Computed values

gaseous SiEt(NMe2), name: (dimethylamido)(ethyl)silicon | ωB97M-V//ωB97X-D3(BJ) (remark: not checked against measurements) | vertical ionization energy 7.88 eV | adiabatic ionization energy 7.49 eV
gaseous TeCl3, name: tellurium trichloride | r2SCAN-D4//ωB97X-D3(BJ) (remark: not checked against measurements) | vertical ionization energy 9.14 eV | adiabatic ionization energy 7.91 eV | vertical electron affinity 2.77 eV | anion vertical detachment energy 3.64 eV